[GFN1-xTB (tight binding)] tetragonal Ti5C2N3 (I4/mmm, tetragonal), +1% biaxial strain in (110), no Poisson relaxation: energy difference ΔE with respect to the unstrained lattice = 3.854 meV per atom, average in-plane normal stress (+ tensile, − compressive) = 5.551 GPa